Computed values

compound, symmetry, system, method, remark, result
reaction Ta(NH3)Cp2* → Ta(NH3)(Cp)* + (Cp)* on N-terminated ε-TaN(10-11), -, -, harmonic transition-state theory on RPBE//rev-vdW-DF2, "a much lower path may exist; an earlier saddle may be higher; only an estimate, as no saddle converged", "log10(kf/s⁻¹) at 200 °C 9.1; log10(kf/s⁻¹) at 300 °C 10.1; log10(kf/s⁻¹) at 400 °C 10.8; log10(k_rev/s⁻¹) at 300 °C, per site at unit coverages 2.9"
monoclinic ZrO2, P21/c, "F on O's site next to Y on Zr's site, charge -1, spin 1/2, on the O site with 3 Zr at a mean 2.09 Å, about C1 symmetry, nucleus: Zr with 7 O at 2.08 to 2.26 Å, 3.24 Å from the atom with the most spin", DD-PBE0 on HSE06 geometries, "hardly checked against measurements for such a metal; the orbital term is left out, and may be large; the isotropic part lacks core polarization", "b(⁹¹Zr) (axial hf coupling, A∥ = a + 2b) -6.66 MHz"
single Al adatom at a B-type step on Al(111) with Co in every other edge site, -, -, transition-state theory on PBEsol, "the same calculation in r2SCAN+rVV10 missed its lab check on barriers; the adatom is metastable, as it's lower once it enters or rearranges the surface; the clean slab's structure differs between functionals; the added element's arrangement is assumed; the prefactor is assumed, and may be tenfold off; only a scale, as the barrier is under 3 kT", exchange rate per path for step descent at 25 °C 8.4e+11 s⁻¹; exchange rate per path for step descent at 100 °C 1.2e+12 s⁻¹; exchange rate per path for step descent at 250 °C 1.9e+12 s⁻¹; exchange rate per path for step descent at 400 °C 2.4e+12 s⁻¹
reconstructed a-Al₂O₃ surface with OH, -, "recoil ejection of Al(OH) from the surface, kick along the outward normal to the group Al(OH) as a whole, which has 3 Al-O bonds to the surface and whose Al lies 1.63 Å below the highest atom, 1.11 nm² cell at 0 K", HSE06 on r2SCAN geometries, not checked against measurements; a learned potential made the glass, frozen-fragment dissociation energy for loss of neutral Al(OH) 12.07 eV
reaction Pt(CH₃)₂(CO)₂* + O* → Pt(CH₂)(CH₃)(CO)₂* + OH* on the Pt(111) surface, -, -, harmonic transition-state theory on r2SCAN+rVV10//rev-vdW-DF2, the same calculation in rev-vdW-DF2 missed its lab check on barriers, "log10(kf/s⁻¹) at 200 °C, per site at unit coverages -1.4; log10(kf/s⁻¹) at 300 °C, per site at unit coverages 1.1; log10(kf/s⁻¹) at 400 °C, per site at unit coverages 2.8"
CH₃C* on Al-terminated Ni₂Al₃(101̄1), -, -, optB88-vdW//rev-vdW-DF2, the same calculation in rev-vdW-DF2 missed its lab check, ΔEf [CH₄(g)/H₂(g) reference] 0.88 eV
gaseous AlH2(nBu), -, name: butyldihydridoaluminium, binary-encounter-Bethe (BEB) theory on Hartree-Fock orbitals with an ωB97M-V threshold, this method missed its lab check, σ_max (total electron-impact ionization) 14.5 Å²
gas-phase ligand exchange Pt(CH₃)₂(cod) + Al(CH₃)₂Cl → Pt(CH₃)(cod)Cl + Al(CH₃)₃, -, "cod: 1,5-cyclooctadiene", ωB97M-V//ωB97X-D3(BJ), not checked against measurements, 298 K reaction enthalpy 52.0 kJ/mol; Gibbs free energy of reaction at 100 °C and 1 bar 51.0 kJ/mol; Gibbs free energy of reaction at 200 °C and 1 bar 51.2 kJ/mol; Gibbs free energy of reaction at 300 °C and 1 bar 51.4 kJ/mol; Gibbs free energy of reaction at 400 °C and 1 bar 51.7 kJ/mol
H₃O⁺-assisted cleavage of the Si–Ge bond by HF in water for the SiH(OH)₂-GeH₃ cluster model of SiGe, -, "3 further explicit waters, etchant at 1 mol/L, its parts already together, associative path", LC-ωPBE-D3(BJ)/SMD//B3LYP-D4, "this method missed its lab check; in ωB97M-V/SMD it lies below a neighboring minimum, so is no barrier from that side", Gibbs free energy change at 25 °C from the separated reactants to the third transition state (2 H transfers) 73.4 kJ/mol
amorphous SiO2 with 2.1 OSiMe3 and 2.1 OH per nm², -, "O atom (in C7H6O; bonded to C, and to Si of the surface) of reacted benzaldehyde (turned into C8H9O (with CH3 from the slab, on Si)), coverage 0.69 per nm²", PBEsol ΔSCF on r2SCAN+rVV10 geometries, "not checked against measurements; one small patch, and a learned potential made the glass; the surface is metastable, as it has a lower form; other products may be lower", core-level O 1s binding-energy shift (relative to O bonded to C in gaseous benzaldehyde) -0.65 eV
non-crystalline In–Ga–Zn oxide with [In]:[Ga]:[Zn] = 4:1:1, -, "In atom (with a share of the trapped electrons; neighbours O at 2.13, 2.19, 2.21 and 2.24 Å; nearest metal In at 2.87 Å; 4.19 Å from the defect) at interstitial H (charge -1; as a hydroxyl; nearest metals In at 2.5 Å, In at 2.5 Å, Zn at 2.5 Å, In at 2.8 Å and In at 3.0 Å)", LAK on r2SCAN geometries, "such values missed their lab check, which had only other elements; a learned potential made the glass; metals trap two of the electrons, and in HSE06 such forms are almost never as stable as charge +1; includes a lasting rearrangement of the glass; the sign means little, as η is near 1", C_Q (e²qQ/h) of ¹¹⁵In 127 MHz; EFG asymmetry parameter η 0.90
(100) surface of β-ZrF₄, -, "reaction Zr(tfac)2* + F* + Htfac(g) → Zr(tfac)3* + HF(g) (tfac = trifluoroacetylacetonate) at a top Zr atom (originally bonded to 6 F), 1.54 nm² cell", HSE06-D3(BJ)//r2SCAN+rVV10, not checked against measurements; a state may be metastable; crowded by its periodic images, ΔE_uptake of the ligand 0.29 eV
reaction Zr(CH3O)(MeCp)2(CH3)* → Zr(cyclo[C(CH2)CHCHCHCH])(CH3O)(MeCp)(CH3)* + H* on Al-terminated D023-ZrAl3(110), -, -, r2SCAN+rVV10//rev-vdW-DF2, this method puts whole depositions too far uphill, ΔE_rxn (species adsorbed separately) -0.02 eV
a free-standing (001) film of 6 cation layers cut from monoclinic (P21/c) HfO2, -, "2×1 cell, bare, doped with 2 Sc for Hf and 1 O vacancy per 53 Å² cell, dopants in the middle layers", PBEsol on r2SCAN+rVV10 geometries, not checked against measurements, "scandium dissolution energy (bixbyite Sc₂O₃ in, monoclinic HfO₂ out) 0.719 eV per Sc; absolute change in vacuum-level offset upon doping 0.45 eV"
wurtzite ZnO, P63mc, "Al on Zn's site next to Cu on Zn's site, charge +1, spin 1/2, about Cs symmetry, nucleus: Zn with 4 O at 1.96 to 1.97 Å, 3.28 Å from the atom with the most spin, mean of 2 alike", PBEsol on HSE06 geometries, the isotropic part lacks core polarization, ⁶⁷Zn isotropic hyperfine interaction A_iso -2.21 MHz; axial hyperfine parameter b(⁶⁷Zn) (where A∥ = a + 2b) 0.39 MHz
surface obtained by adding 3.6 N atoms per nm² to bare Mo(110), -, "recoil ejection of N from the surface, kick along the outward normal to the N atom, which has 3 N-Mo bonds to the surface and is outermost, 0.84 nm² cell at 0 K, one trajectory after a recoil of 7.295 eV", r2SCAN molecular dynamics, -, magnetization integrated over the atomic spheres of the N at 5.59 fs 0.00 Bohr magnetons; magnetization integrated over the atomic spheres of the N at 12.78 fs 0.81 Bohr magnetons; magnetization integrated over the atomic spheres of the N at 24.02 fs 1.54 Bohr magnetons; magnetization integrated over the atomic spheres of the N at 40.22 fs 1.77 Bohr magnetons; magnetization integrated over the atomic spheres of the N at 59.87 fs 1.87 Bohr magnetons